Simulation summary

With r²SCAN+U, we obtain for Ba2Co(BO3)2 in C2/m (at 600 K) a frequency below which heat is carried (50%) of 63 cm-1 and a frequency below which heat is carried (90%) of 266 cm-1. With r²SCAN+U, we obtain for MgCo2SbO6 in R3, #146 (at 600 K) a frequency below which heat is carried (50%) of 76 cm-1 and a frequency below which heat is carried (90%) of 163 cm-1.